Computed values

formula  symmetry  system  theory  volume [A^3/atom]
monoclinic Ti₃VMo  P2₁/m, No. 11  non-spin-polarized  DFT (r2SCAN)  15.9
Hf7Zr(CN2)4N8  P3m1  -  r²SCANh  12.3
trigonal Ti₅Mn₇  P-3m1, No. 164  non-spin-polarized  DFT (r2SCAN)  12.9
LaMgPdSi2  P4/nmm  -  DFT (r2SCAN)  20.1
orthorhombic rubidium stannate  Cmcm, No. 63  -  HSE06+D3  18.4
monoclinic Pr₅UN₆  C2/m, No. 12  -  r²SCAN+rVV10  16.8
orthorhombic CaAuCd  Pnma, No. 62  -  DFT (r2SCAN)  23.5
CsCl-type LaIn  -  -  DFT-PBEsol  29.5